Q: What does RPBE give for grain boundary diffusion of Hf along the Σ5 (310)[001] symmetric tilt grain boundary in fcc Rh (remark: the same calculation in r2SCAN missed its lab check)?
A: The migration barrier of the Hf_Rh–V_Rh complex in the [001] direction is 1.27 eV, the migration barrier of the Hf_Rh–V_Rh complex in the [13̄0] direction is 1.42 eV and the hafnium interstitial or interstitialcy migration barrier in the [001] direction is 1.34 eV.